monoclinic Ca2O6ReV (P2_1/c, monoclinic) by r2SCAN => average volume per atom 11.2 Å3/atom